Formula; Symmetry; System; Theory; Remark; Result
cubic In₂O₃; -; Zn substitutional on In (ZnIn), In site with 6 O ligands, mean bond length 2.19 Å, net spin moment 1 μB when the charge is 0 and 0 μB when it is -1, metastable geometry at charge 0; HISS; "the same atoms are lower as another defect; the carrier changes its orbital on the way; such barriers missed their lab check, and real ones can be far lower"; "height of the crossing point above the initial-state minimum in the configuration coordinate diagram, electron capture at q = 0 0.10 eV; electron capture barrier from Marcus theory (initial charge state 0) 0.24 eV"
3C-CSi; -; Ru substitutional on Si (RuSi), net spin moment: 1 μB for charge +1, 0 μB for charge 0; HISS; such barriers missed their lab check, and real ones can be far lower; "height of the crossing point above the initial-state minimum in the configuration coordinate diagram, electron capture at q = +1 2.26 eV; electron capture barrier from Marcus theory (initial charge state +1) 2.33 eV; nonradiative hole capture barrier in the Marcus approximation, charge state 0 before capture 0.54 eV"
MgO; Fm-3m; Rh on Mg's site, net spin 0 μB at charge +1 and 1 μB at charge 0; DD-r2SCAN; "from an extrapolated curve; such barriers missed their lab check, and real ones can be far lower"; height of the crossing point above the initial-state minimum in the configuration coordinate diagram, electron capture at q = +1 0.86 eV
monoclinic HfO2; P21/c; vacancy of Hf next to a vacancy of O, on the O site with 3 Hf neighbours at a mean 2.08 Å, net spin 0 μB at charge 0 and 1 μB at charge -1, in a metastable form at charge 0; hybrid DFT (HSE06); "one charge is never the lowest (negative U); the carrier changes its orbital on the way; one vibration describes it poorly; the host also self-traps holes; such barriers missed their lab check, and real ones can be far lower"; E_b,p (classical, CC diagram, q = -1 before capture) 0.51 eV